Within harmonic transition-state theory on optB88-vdW//rev-vdW-DF2, *HCOOH + *Cl → *HCOO + *HCl on Ni(111) (remark: the same calculation in rev-vdW-DF2 missed its lab check on barriers; only an estimate, as no saddle converged) is found to have a log10 of the forward rate coefficient in s⁻¹ per surface site at 200 °C, for unit coverages of the reactants of 3.0, a log10 of the forward rate coefficient in s⁻¹ per surface site at 300 °C, for unit coverages of the reactants of 4.7, a log10 of the forward rate coefficient in s⁻¹ per surface site at 400 °C, for unit coverages of the reactants of 5.9 and a log10 of the backward rate constant in site⁻¹ s⁻¹ at 300 °C and unit coverages of 10.3.

Within r2SCAN + T-matrix, selenium on the nitrogen site in 2H-aluminum nitride (charge -1) (remark: not checked against measurements; the defect's scattering is probably a little low; a weak resonance can come from the cell's size) is found to have a frequency of resonant phonon scattering of 4.3 THz.

Within optB86b-vdW on r2SCAN geometries, lanthanum on the titanium site in titanium disilicide (No. 70) (remark: not checked against measurements) is found to have a dissolution energy of La with elemental bulk La and Ti as reference states of 4.26 eV.

an antiparallel bilayer of GaS with its upper layer shifted 5/12 of the cell's long diagonal from AbbA AccA stacking (sites lettered from the bottom, anions in capitals, AbbA BaaB is at 1/3) was studied in r2SCAN+rVV10 (remark: not checked against measurements), where its energy relative to AbbA BaaB stacking equals 7.51 meV per unit cell and its interlayer distance between facing atomic planes equals 3.260 Å.

Within r2SCAN ΔSCF on HSE06 geometries, a Zr atom (bonded to 1 H at 1.97 Å and 7 O at 2.03 to 2.38 Å; bonded to the added H; 1.0 Å into the orthorhombic Hf0.5Zr0.5O2 from the interface) at interstitial H (charge -1; 1.1 Å into the orthorhombic Hf0.5Zr0.5O2 from the interface) in a stack of (100)-oriented orthorhombic Hf₀.₅Zr₀.₅O₂ on amorphous SiO₂ (remark: atoms' shifts narrowly missed their lab check; one small model of the interface; the alloy is an ordered stand-in) is found to have a Zr 3d core-level shift relative to the same atom in the defect-free structure of -0.67 eV.

the Mo₂N(001) slab (β phase, Mo/N termination) with Mo(NH₃)(CO)₅ adsorbed was studied in r2SCAN+rVV10//rev-vdW-DF2 (remark: the same calculation in rev-vdW-DF2 missed its lab check), where its E_f [Mo(s)/CH₄(g)/H₂O(g)/NH₃(g)/H₂(g) references] equals 6.07 eV.

Within RPBE//rev-vdW-DF2, the dissociation step *CCHCCHCO → *CHCCHC + *CO on the (111) facet of Rh (remark: not checked against measurements) is found to have a reaction energy with each species adsorbed separately of -0.74 eV.

Within r2SCAN-D4//ωB97X-D3(BJ), the reactant complex of the gas-phase silylation Cu(iPr-amd) + SiH4 → Cu(SiH3) + HiPr-amd (singlet; HiPr-amd: N,N'-diisopropylacetamidine, iPr-amd: N,N'-diisopropylacetamidinate) (remark: not checked against measurements) is found to have an enthalpy change from the free reactants at 298 K of -130.8 kJ/mol.

Within r2SCAN meta-GGA, monoclinic (P21/c) ZrO2 with Mg on 9.38% of the cation sites and compensating vacancies on 4.69% of the O sites (stress-free, one quasi-random Zr29Mg3O61 cell) (remark: not checked against measurements) is found to have a mean optical dielectric constant of 4.61.

A magnesium–nitrogen defect pair (Mg_Si–N_O) in alpha-quartz silica (No. 154) (charge +2, spin 1/2, about C1 symmetry, nucleus: Si with 4 O at 1.59 to 1.70 Å, 2.71 Å from the atom with the most spin) was studied in HSE06 hybrid DFT (remark: the isotropic part lacks core polarization), where its Fermi-contact hyperfine coupling a for silicon-29 equals -15.1 MHz and its silicon-29 dipolar hyperfine coupling constant (A∥ − A_iso)/2 equals -1.72 MHz.

The etch reaction TiO2(s) + 4 CF3COOH(g) → Ti(CF3COO)4(g) + 2 H2O(g) of solid TiO₂ (P42/mnm) was studied in HSE06-D3(BJ)//r2SCAN+rVV10 (remark: only r2SCAN+rVV10 has a lab check's verdict), where its ΔE_rxn per atom removed (overall reaction) equals 1.34 eV.

Within r2SCAN+rVV10, a free-standing Hf₀.₅Zr₀.₅O₂ slab (parent phase: polar orthorhombic Pca21, orientation: (001), cation layers: 3) (polar axis c, Hf and Zr in alternate planes, 1×2 cell, with 1 × (O²⁻ added on the positive face and O²⁻ taken off on the negative face) per 53 Å² cell, faces named by its polarization as cut) (remark: not checked against measurements) is found to have a total energy of the corresponding bulk phase relative to the bulk m-phase (P21/c) of 39.3 meV per cation.

Mn adatom on a free-standing InSe monolayer containing a single top-layer Se vacancy was studied in HSE06+rVV10 on r2SCAN+rVV10 geometries (remark: the same calculation in r2SCAN+rVV10 missed its lab check), where its E_ads at the most favorable site, referenced to the isolated atom, positive for binding equals 2.03 eV, its transition-state energy relative to the isolated atom, for passage through the sheet equals -0.52 eV, its energy at the most stable site relative to an adatom on the pristine sheet equals -1.57 eV and its energy relative to an adatom on the pristine sheet at the transition state for passing through equals -0.06 eV.

Ir(CO)⁻ formation through loss of neutral N₂ in DEA to gaseous Ir(CO)(N₂) was studied in ωB97M-V//ωB97X-D3(BJ) (remark: not checked against measurements; unsure, as CCSD(T) disagrees; includes a large, rough spin-orbit shift), where its minimum energy thermochemically required for the reaction at 0 K equals 0.18 eV.

Within r2SCAN meta-GGA, argon interstitial migration in nickel monoaluminide (No. 221) (at the highest saddle for diffusion in three dimensions, Ar next to 2 Ni and 3 Al, host Al displaced off the lattice sites) is found to have a shortest Ar-Ni interatomic distance of 2.10 Å, a shortest Ar-Al interatomic distance of 2.16 Å, an Ar offset from the closest perfect-lattice Al position (a vacancy) of 1.44 Å and a jump length of Ar of 1.05 Å.

Within r2SCAN-D4//ωB97X-D3(BJ), the gas-phase formation of WCl₄I and SiH₂ClI from WCl₅ and SiH₂I₂ via ligand exchange (remark: not checked against measurements; strong spin-orbit coupling is left out) is found to have an enthalpy of reaction at 298 K of -15.6 kJ/mol.